First-principles data

1. Sr5Sn2Ge [#69]: DFT-r2SCAN total magnetic moment per atom 0.00 Bohr magnetons per atom
2. Mn7Ge2Sb16 [#148]: DFT-r2SCAN calculated bandgap energy 0.00 eV
3. Fe3Pt8Al [#10]: DFT-r2SCAN E_f -0.47 eV/atom
4. LiFe2SbO6 [Cmc21]: r2SCAN+U calculated bandgap energy 2.20 eV
5. AuNbS2 [#166], nonmagnetic calculation: r2SCAN+rVV10 E_f -0.83 eV/atom
6. BaGdO [#129]: DFT-r2SCAN average volume per atom 35.1 A^3/atom
7. WNi3P5 [P4/mmm]: r2SCAN+rVV10 theoretical density 6.92 g/cm3, ΔE vs. competing phases 346 meV per atom, atomization energy per atom 4.69 eV/atom, N(EF) 0.48 per eV per atom
8. Ca2MgP2 [#36]: DFT-r2SCAN G-modulus 35 GPa, elastic modulus (E) 86 GPa
9. Ca2CuSnGeAs [#186]: DFT-r2SCAN average volume per atom 23.2 A^3/atom
10. Gd2Mn2O7 [Fd-3m]: r2SCAN+U largest local moment 6.81 Bohr magnetons, saturation magnetisation μ_0M_s 1.86 T, lowest energy among non-FM spin configurations, referenced to FM 7 meV per magnetic atom
11. LuAl3O6 [P42/nmc]: DFT-r2SCAN average volume per atom 9.2 A^3/atom
12. ScMnSi [#62]: DFT-r2SCAN E_f -0.68 eV/atom
13. Ag4RuO5 [#87]: DFT-r2SCAN theoretical density 7.62 g/cm3, ΔE vs. competing phases 50 meV per atom, atomization energy per atom 3.62 eV/atom, N(EF) 0.28 per eV per atom
14. AgCo2InTe6 [#8]: r2SCAN+rVV10 theoretical density 7.20 g/cm3, ΔE vs. competing phases 140 meV per atom, atomization energy per atom 3.19 eV/atom, N(EF) 0.21 per eV per atom
15. Ag3Ge2 [#74]: DFT-r2SCAN E_f 0.08 eV/atom
16. CsPO3 [#114]: r2SCAN0 calculated bandgap energy 8.30 eV
17. WFeBi2 [#6]: r2SCAN+rVV10 E_f 0.09 eV/atom
18. Sc2WN4 [#148]: DFT-r2SCAN average volume per atom 14.6 A^3/atom
19. Ca3RuCu2 [#11]: DFT-r2SCAN theoretical density 3.82 g/cm3, ΔE vs. competing phases 80 meV per atom, atomization energy per atom 3.39 eV/atom, N(EF) 0.61 per eV per atom
20. CuNi2O4 [C2/c]: r2SCAN+U E_f -0.89 eV/atom
21. TlOsO3 [R-3]: r2SCAN+rVV10 stabilisation energy of the lowest-energy order found (collinear or non-collinear) with respect to the candidate's own magnetic order 0.0 meV per magnetic atom, stabilisation energy of non-collinear magnetic order at fixed crystal structure 0.0 meV per magnetic atom, noncollinear stabilization energy relative to the most stable collinear configuration 0.0 meV per magnetic atom, E(lowest coplanar or collinear) − E(noncoplanar) 0.0 meV per magnetic atom, energy gain of the most stable spin configuration, collinear or otherwise, over ferromagnetic alignment 280 meV per magnetic atom, magnetisation with non-collinear order allowed 0.00 T
22. Y5B2 [#65]: DFT-r2SCAN E_f -0.24 eV/atom
23. LaRuF7 [P21/c]: r2SCAN+rVV10 (remark: the magnetic order is undecided) largest local moment 1.15 Bohr magnetons, saturation magnetisation μ_0M_s 0.00 T, lowest energy among non-FM spin configurations, referenced to FM 0.0 meV per magnetic atom
24. SnNb2O7 [#65]: r2SCAN+rVV10 total magnetic moment per atom 0.00 Bohr magnetons per atom